CoFeAl (space group I4mm) was studied in DFT (PBEsol), where its density of states within about 0.2 eV of the Fermi level equals 0.653 states/eV per atom, its mean Fermi velocity equals 3.121 10⁵ m/s, its spin polarisation near the Fermi level equals -33.57 %, its largest spin moment on one atom equals 2.054 μB, its magnetocrystalline anisotropy (positive for an easy axis) equals 0.098 meV/atom and its magnetocrystalline anisotropy per volume (positive for an easy axis) equals 1.372 MJ/m³.

Within SCAN+rVV10, Co2Se (space group Cmcm) is found to have a density of states within about 0.2 eV of the Fermi level of 0.827 states/eV per atom, a spin polarisation near the Fermi level of -29.11 % and a largest spin moment on one atom of 1.701 μB.

Ga3AlN2As2 (space group Pm) (+1% biaxial strain in the (001) plane) was studied in DFT (PBEsol), where its density of states within about 0.2 eV of the Fermi level equals 0.042 states/eV per atom, its energy relative to the unstrained cell equals 1.761 meV/atom and its mean in-plane stress, positive in tension equals 1.807 GPa.

rock salt vanadium monocarbide was studied in r2SCAN meta-GGA, where its density of states within about 0.2 eV of the Fermi level equals 0.543 states/eV per atom and its mean Fermi velocity equals 4.874 10⁵ m/s.

Within DFT (PBEsol), CoPd3 (space group R-3m) (at 5 GPa) is found to have a density of states within about 0.2 eV of the Fermi level of 1.062 states/eV per atom, a mean Fermi velocity of 3.586 10⁵ m/s, a spin polarisation near the Fermi level of -47.14 %, a largest spin moment on one atom of 1.990 μB and an orbital moment of the most magnetic element of 0.110 μB. In experiments on CoPd3 (phase not stated) at ambient pressure, the ordered moment is 2 μB (for Co, neutron diffraction).

Pd4Ag5 (space group Immm) was studied in HSE06 hybrid DFT, where its density of states within about 0.2 eV of the Fermi level equals 0.230 states/eV per atom.

Ca2YS3 (space group P-3m1) was studied in r2SCAN meta-GGA, where its density of states within about 0.2 eV of the Fermi level equals 0.220 states/eV per atom, its shear modulus (Hill average) equals 49.69 GPa, its Young's modulus (Hill average) equals 121.4 GPa, its elastic constant C11 equals 135.9 GPa, its elastic constant C12 equals 35.45 GPa and its elastic constant C13 equals 46.39 GPa.

Within DFT (PBEsol), CuS (space group P63mc) is found to have a density of states within about 0.2 eV of the Fermi level of 0.738 states/eV per atom, a mean Fermi velocity of 4.526 10⁵ m/s and an energy relative to the C2/m structure of -50.73 meV/atom.

Zr3PdNiCuAl3 (space group P-6) (+1.5% biaxial strain in the (11-20) plane) was studied in WC, where its density of states within about 0.2 eV of the Fermi level equals 0.636 states/eV per atom.

Within HSE06 hybrid DFT, D022 VAl3 (space group I4/mmm) is found to have a density of states within about 0.2 eV of the Fermi level of 0.114 states/eV per atom.

Cs2RbAgF6 (space group Fm-3m) was studied in optB88-vdW (remark: doubtful: the average over energy may be far from the value at the Fermi level itself, and can even change the other way), where its density of states within about 0.2 eV of the Fermi level equals 0.981 states/eV per atom.

Within r2SCAN meta-GGA, Hg5S2Se2Te (space group C2/m) is found to have a density of states within about 0.2 eV of the Fermi level of 0.312 states/eV per atom.

Co5Al2 (space group R-3m) was studied in DFT (PBEsol), where its density of states within about 0.2 eV of the Fermi level equals 1.281 states/eV per atom, its spin polarisation near the Fermi level equals -71.20 % and its largest spin moment on one atom equals 1.619 μB.

BaAgCl6 (space group R-3m) was studied in LAK, where its density of states within about 0.2 eV of the Fermi level equals 0.327 states/eV per atom.

Within r2SCAN meta-GGA, MnCo7 (space group Fm-3m) (at 9 GPa) is found to have a density of states within about 0.2 eV of the Fermi level of 0.594 states/eV per atom, a spin polarisation near the Fermi level of -54.66 % and a largest spin moment on one atom of 3.276 μB.

IrPbTe4 (space group P2/m) was studied in r2SCAN meta-GGA, where its density of states within about 0.2 eV of the Fermi level equals 0.417 states/eV per atom.

Within DFT-LDA, W3Pt2Ni (space group P4/mmm) is found to have a density of states within about 0.2 eV of the Fermi level of 0.666 states/eV per atom, a shear modulus (Hill average) of 163.4 GPa, a Young's modulus (Hill average) of 422.5 GPa, an elastic constant C11 of 677.3 GPa, an elastic constant C12 of 127.2 GPa and an elastic constant C13 of 230.8 GPa.

TaFe4Au (space group F-43m) was studied in vdW-DF-C09, where its density of states within about 0.2 eV of the Fermi level equals 0.559 states/eV per atom, its spin polarisation near the Fermi level equals -2.35 % and its largest spin moment on one atom equals 1.685 μB.

Within MVS, Co3Ag2Cu2 (space group Cm) (at 10 GPa) is found to have a density of states within about 0.2 eV of the Fermi level of 0.703 states/eV per atom, a spin polarisation near the Fermi level of -64.07 % and a largest spin moment on one atom of 1.896 μB.

Within DFT-LDA, PdNb2Se6 (space group C2/m) is found to have a density of states within about 0.2 eV of the Fermi level of 0.545 states/eV per atom.

Within r2SCAN meta-GGA, PdAuIn4 (space group P4/mmm) is found to have a density of states within about 0.2 eV of the Fermi level of 0.315 states/eV per atom.

Within DFT-LDA, ScInCS (space group P2/m) (+1.5% uniaxial strain along [001]) is found to have a density of states within about 0.2 eV of the Fermi level of 0.174 states/eV per atom.

Within PBEsol+D3, CdGeAs2 (cadmium germanium arsenide) (space group P-4m2) (on the lattice of ZnGeAs2) is found to have a density of states within about 0.2 eV of the Fermi level of 0.098 states/eV per atom.

BaCu2SnGe (space group I4mm) (+1.2% biaxial strain in the (001) plane) was studied in r²SCAN+SOC, where its density of states within about 0.2 eV of the Fermi level equals 0.392 states/eV per atom.

Au2GaSn2 (space group Cmc21) was studied in DFT (PBEsol), where its density of states within about 0.2 eV of the Fermi level equals 0.260 states/eV per atom, its shear modulus (Hill average) equals 19.08 GPa, its Young's modulus (Hill average) equals 52.59 GPa, its Poisson's ratio (Hill average) equals 0.378, its longitudinal speed of sound in a polycrystal equals 3.143 km/s and its transverse speed of sound in a polycrystal equals 1.393 km/s.

Within rev-vdW-DF2, Nb5Ir (space group Cmmm) (at 4 GPa) is found to have a density of states within about 0.2 eV of the Fermi level of 0.593 states/eV per atom.

ScAuSn (space group P-62m) was studied in HSEsol, where its density of states within about 0.2 eV of the Fermi level equals 0.307 states/eV per atom.

Within HSE06 hybrid DFT, ZrCoNi6 (space group P4/mmm) is found to have a density of states within about 0.2 eV of the Fermi level of 0.304 states/eV per atom, a spin polarisation near the Fermi level of -60.97 % and a largest spin moment on one atom of 2.367 μB.

Within HSE06 hybrid DFT, CoRuAl (space group P3m1) (on the lattice of CoAgAl) (remark: doubtful: the cell isn't fully relaxed) is found to have a density of states within about 0.2 eV of the Fermi level of 0.407 states/eV per atom, a spin polarisation near the Fermi level of -18.79 % and a largest spin moment on one atom of 2.111 μB.

SiTe (space group P63mc) was studied in rev-vdW-DF2, where its density of states within about 0.2 eV of the Fermi level equals 0.358 states/eV per atom, its mean Fermi velocity equals 2.850 10⁵ m/s and its energy relative to the Cmc21 structure equals 394.6 meV/atom.

Within r²SCAN+rVV10, PdPtCu2O4 (space group P2/m) (-3% uniaxial strain along [001]) is found to have a density of states within about 0.2 eV of the Fermi level of 0.624 states/eV per atom.

Within DFT (PBEsol), Ti2W7 (space group P-3m1) (+1.2% uniaxial strain along [1-100]) is found to have a density of states within about 0.2 eV of the Fermi level of 0.714 states/eV per atom, an energy relative to the unstrained cell of 1.482 meV/atom and a uniaxial stress, positive in tension of 2.580 GPa.